DFT results

SnSi4C5 in R3m
functional: GFN1-xTB (tight binding)
remark: without LO-TO splitting
highest-frequency Γ mode without LO–TO splitting: 876 cm-1

tetragonal AuLuSSe in I4₁md, no. 109
functional: LDA
calculated Eg: 0.00 eV